DFT results

According to MACE-MPA-0 (machine-learned potential), TiSiC2 (No. 156) (uniaxial [0001] strain of -3%) has a V/N of 11.8 Å³/atom.